DFT results

We ran SOGGA on BaCaGe (space group Pnma) and found that its calculated band-gap energy is 0.2 eV.
We ran HSE06 on the (10-10) facet of Y3NiIn2Ga3 (space group P-62m) (film thickness 12.3 Å) and found that its calculated band-gap energy is 0.0 eV.
We ran r²SCAN-L on NbCr2Se6 (space group C2/m) and found that its calculated band-gap energy is 0.0 eV.
We ran HSE06 on the (001) facet of WPt8 (space group I4/mmm) (film thickness 5.8 Å) and found that its calculated band-gap energy is 0.0 eV.
We ran HSE06 on the (010) facet of Ba2AlSiP (space group P21/m) (film thickness 17.3 Å) and found that its calculated band-gap energy is 0.6 eV.
When the (110) facet of Sc5Pd4Al (space group P4/mmm) (film thickness 9.3 Å) is calculated with r2SCAN, the calculated band-gap energy is 0.0 eV.
When BaSrTl2I6 (space group R3) is calculated with HSE06, the calculated band-gap energy is 4.3 eV.
We ran r²SCAN+D3(BJ) on a sheet of AlPSiS (space group P3m1) (2L) and found that its calculated band-gap energy is 1.2 eV.